DFT results

* SrIrPdSn2 [P4/nmm]: r2SCAN shear modulus G 38.9 GPa, elastic modulus (E) 103 GPa, transverse contraction ratio 0.32, crystallographic density Dx 9.18 g/cm^3, incompressibility K 94.8 GPa, universal anisotropic index 0.12
* copper zinc telluride CuZnTe2 [#160]: r2SCAN+rVV10 absorption cross section per unit volume of a small sphere in water from 400 to 700 nm 5.5 μm²/μm³, absorption cross section per unit volume of a small sphere in water from 700 to 1350 nm 31 μm²/μm³
* V15WFe4 [P4/mmm]: r2SCAN tungsten site moment 0.09 μ_B
* niobium iron germanide NbFeGe [#38]: r2SCAN volume 15 A^3/atom
* calcium ruthenium nitride Ca3RuN3 [#176]: HSE06 computed VBM–CBM gap 0.0 eV
* Nb6RhIr intermetallic [#200]: r2SCAN E_f -0.4 eV atom⁻¹
* LaY6Al2 intermetallic [#12]: r2SCAN ρλ figure of merit along the worst transport axis 121 ×10⁻¹⁶ Ω m²
* mercury plutonium oxide Hg2PuO5 [#15]: r2SCAN absolute local spin moment on Pu including SOC 1.56 μ_B, total spin magnetic moment with spin-orbit coupling 1.86 μB per formula unit
* Pd2AuGa intermetallic [#123]: r2SCAN N(EF) 0.13 per eV per atom
* zirconium nickel phosphide ZrNiP2 [#129]: r2SCAN mean Bader atomic volume of zirconium 12.8 Å^3, mean Bader atomic volume of nickel 10.5 Å^3, mean Bader atomic volume of phosphorus 17.3 Å^3
* Sr2PdCu4Si3 [P-4m2]: r2SCAN spectral reflectance R(λ) at 450 nm 50 %, spectral reflectance R(λ) at 550 nm 49 %, spectral reflectance R(λ) at 633 nm 57 %, spectral reflectance R(λ) at 650 nm 58 %
* lanthanum zinc nitride La6Zn2N [#14]: r2SCAN ωp 1.39 eV, Fermi velocity vF (rms) 1.73 ×10⁵ m/s, λ × ρ0 47.8 ×10⁻¹⁶ Ω m², lowest free-carrier plasma energy 1.21 eV, maximum plasma frequency 1.58 eV, best-axis ρλ 39.7 ×10⁻¹⁶ Ω m²
* sodium iron molybdenum oxide NaFe2Mo3O12 [#2]: r2SCAN+U nearest-neighbour Mo–O distance 1.72 Å, nearest-neighbour Fe–O distance 1.96 Å, nearest-neighbour Na–O distance 2.24 Å
* Cs2H2Cl3F [Fmm2]: r2SCAN+rVV10 principal component of the electric field gradient at the cesium site 5.92 ×10²¹ V/m², EFG asymmetry parameter η at the Cs site 0.04, unsigned quadrupole coupling constant (QCC) of Cs 0.491 MHz, highest ν_NQR(Cs) 0.105 MHz, principal component of the electric field gradient at the fluorine site 18.8 ×10²¹ V/m², EFG asymmetry parameter η at the F site 0.00
* SrMgZnSn2 intermetallic [#129]: r2SCAN volume 26 A^3/atom
* thallium strontium gallium iodide Tl3SrGa3I8 [#166]: r2SCAN+rVV10 nearest-neighbour Ga–I distance 3.27 Å, nearest-neighbour Sr–I distance 3.29 Å, nearest-neighbour Tl–I distance 3.46 Å
* Ni15AlSi4 [P4/mmm]: r2SCAN N(EF) 0.54 per eV per atom
* Zr4PdSn intermetallic [#124]: r2SCAN spectral reflectance R(λ) at 450 nm 46 %, spectral reflectance R(λ) at 550 nm 51 %, spectral reflectance R(λ) at 633 nm 57 %, spectral reflectance R(λ) at 650 nm 57 %
* EuZnPH [#186]: r2SCAN Re(ε) at 633 nm 8.1, imaginary dielectric function ε2(633 nm) 1.9
* BaNi3Au2 intermetallic [#191]: r2SCAN absolute local spin moment on Ni including SOC 0.55 μ_B, total spin magnetic moment with spin-orbit coupling 1.45 μB per formula unit
* lithium gadolinium iron oxide LiGd2FeO6 [#148]: r2SCAN+U volume 11 A^3/atom
* C16H14N3O4Re [#4]: r2SCAN+rVV10 mean Bader charge on nitrogen atoms -1.11 e, mean Bader charge on hydrogen atoms 0.07 e, mean Bader charge on rhenium atoms 1.66 e, mean Bader charge on carbon atoms 0.32 e, mean Bader charge on oxygen atoms -1.12 e
* SbAs3 [#25]: r2SCAN volume 24 A^3/atom
* Ni2ScAsO6 [R3]: HSE06 computed minimum direct energy gap 4.89 eV